ScAl₃O₆ in No. 8
functional: r2SCAN
mean distance from the Al site to its first shell of neighbours: 1.892 Å

PtNi3Al4 in Pm
functional: PBEsol
mean distance from the Al site to its first shell of neighbours: 2.519 Å

Al₃NAsSb in No. 156, lattice fixed to that of Ga₃NAsSb
functional: PBEsol
remark: doubtful: the result may have an error that comes from the set-up or the analysis
mean distance from the Al site to its first shell of neighbours: 2.384 Å